Calculated properties

Task: estimate the scalar-relativistic r²SCAN result for an isolated Ne⁰–Co⁰ atom pair (lowest electronic state found, unrestricted calculation).
Answer: net number of unpaired spins (0.15 Å apart) 1, net number of unpaired spins (0.2 Å apart) 1, net number of unpaired spins (0.25 Å apart) 1, net number of unpaired spins (0.3 Å apart) 1, net number of unpaired spins (0.35 Å apart) 1 and net number of unpaired spins (0.4 Å apart) 1

Task: estimate the B2GP-PLYP-D3(BJ)//ωB97X-D3(BJ) result for the gas-phase ion-pair formation e⁻ + Si(NCO)3 → Si(NCO)2⁺ + NCO⁻ + e⁻ (remark: not checked against measurements).
Answer: thermochemical threshold energy at 0 K 8.85 eV

Q: What does CCSD(T)//ωB97X-D3(BJ) give for dissociative electron attachment to gas-phase SiH(CF₃) yielding H⁻ and Si(CF₃) (remark: not checked against measurements)?
A: The thermochemical threshold energy at 0 K is 2.55 eV.

Q: What does BEEF-vdW on rescaled rev-vdW-DF2 geometries give for one O atom replacing one Si atom 3.1 Å under the Si-terminated (011) face of PtSi (lattice parameters b < a < c, O moves off the lattice site on relaxation) (remark: the same calculation in rev-vdW-DF2 missed its lab check on pure metals; a whole plane shifted sideways, so it may depend on the slab's size)?
A: The substitution energy (O taken from gaseous H2O minus H2, Si returned to solid Si) is 2.07 eV and the segregation energy (from the like site 5.1 Å deep, negative if this site is favored) is -0.65 eV.

Q: What does r²SCAN+rVV10//rev-vdW-DF2 give for the surface reaction NH₂_ads → NH_ads + H_ads on single-crystal Ru(101̄5) (remark: not checked against measurements)?
A: The reaction energy (each species adsorbed separately) is -0.09 eV.

Q: What does transition-state theory on RPBE with r²SCAN+rVV10's prefactor give for the Cu monomer on W(110) with a quarter of the first-layer atoms replaced by Sb (remark: not checked against measurements; the added element's arrangement is assumed)?
A: The rate per path of hopping in the easiest direction (25 °C) is 120 s⁻¹, the rate per path of hopping in the easiest direction (100 °C) is 15000 s⁻¹, the rate per path of hopping in the easiest direction (250 °C) is 3.7e+06 s⁻¹ and the rate per path of hopping in the easiest direction (400 °C) is 7.9e+07 s⁻¹.

Q: What does RPBE//rev-vdW-DF2 give for Mo–ligand bond scission on Mo(321) (Mo(N(CH₃)₂)2* → Mo(N(CH₃)₂)* + N(CH₃)₂*) (remark: this method puts whole depositions too far uphill)?
A: The reaction energy (each species adsorbed separately) is -0.80 eV.

Q: What does ωB97M-V//ωB97X-D3(BJ) give for loss of CF₃⁺ from gaseous V(CF₃)Cl₃⁺ to leave neutral VCl₃ (remark: not checked against measurements)?
A: The dissociation energy at 0 K is 0.86 eV.

Q: What does HSE06 (partly with r²SCAN force constants) + T-matrix and Boltzmann transport give for interstitial Fe in m-HfO₂ (isotropic average, +3 charge state, 3 unpaired spins, electron-phonon scattering not included) (remark: the same calculation in r2SCAN missed its lab check on dopants that give free carriers; the defect's scattering is probably a little low; leaves out scattering by the defect's spin or reorientation; the host's anharmonic force constants fit less well than usual)?
A: The threshold defect concentration (lowering the lattice thermal conductivity at 300 K by 10%) is 3.6e+19 cm⁻³ and the threshold defect concentration (lowering the lattice thermal conductivity at 300 K by 50%) is 5.8e+20 cm⁻³.

Task: estimate the DFT (LDA) result for perovskite BaTiO3 with 2 Ta for Ti and 1 Ba vacancy in 8 formula units (lowest arrangement found, stress-free, space group Cm, pseudocubic axes a ≤ b ≤ c) (remark: the same calculation in PBEsol on the r2SCAN+rVV10 structure missed its lab check).
Answer: optical permittivity along a 6.06, optical permittivity along b 6.06 and optical permittivity along c 5.89

Task: estimate the LAK on r²SCAN geometries result for a Ga atom (bonded to 4 O at 1.82 to 1.94 Å) in InGaZnO₄ (amorphous, quench rate = 270 K/ps) (defect-free quenched configuration #7) (remark: such values missed their lab check; a learned potential made the glass).
Answer: quadrupole coupling C_Q of ⁷¹Ga 18.2 MHz

Task: estimate the vdW-DF2 result for aniline adsorbed on θ-TaN(0001), with a full layer of NH in the places of the next N (adsorbed without dissociation, 1.12/nm²) (remark: not checked against measurements; an idealized termination).
Answer: adsorption energy (negative if bound) -0.51 eV